Computed values

Hf<sub>2</sub>W<sub>3</sub>Mn (#166) / HSE / lowest optical phonon at the zone centre (negative if imaginary): 114.8 cm⁻¹